Rh4In3Ga [Im-3m]
functional: G₀W₀@r²SCAN
lifetime of electrons at 2 eV by G0W0: 7.1 fs
inelastic mean free path of electrons at 2 eV by G0W0: 7.6 nm
inelastic mean free path of electrons at 5 eV by G0W0: 2.89 nm
lifetime of holes at 2 eV by G0W0: 6.2 fs
inelastic mean free path of holes at 2 eV by G0W0: 1.8 nm